DFT results

We ran r2SCAN ΔSCF on HSE06 geometries on a C atom (bonded to 1 C at 1.57 Å and 3 Si at 1.92 to 1.94 Å; 1.7 Å from the defect's centre; 5.9 Å into the 4H-SiC from the interface at the C face (000-1) of 4H-SiC) at a Si vacancy (charge +1; spin moment 1 μB; 6.4 Å into the 4H-SiC from the interface at the C face (000-1) of 4H-SiC) in a stack of SiO2 on the polar faces of 4H-SiC (remark: atoms' shifts narrowly missed their lab check; one small model of the interface; the mean of any spin-split line; atoms move off their sites) and found that its core-level C 1s binding-energy shift (relative to the same atom without the defect) is 1.10 eV.

We ran PBEsol ΔSCF on r2SCAN+rVV10 geometries on a C atom (bonded to O and 2 C) of intact adsorbed hexafluoroacetylacetone (enol) on bare GaAs (110) substrate (coverage 0.74 per nm²) (remark: not checked against measurements; less sure, as electrons probably drifted into a level that the hole pulls down) and found that its core-level C 1s binding-energy shift (relative to C bonded to O and 2 C in gaseous Hhfac, 1.23, 1.43 and 1.54 Å from its heavy neighbours) is -3.18 eV.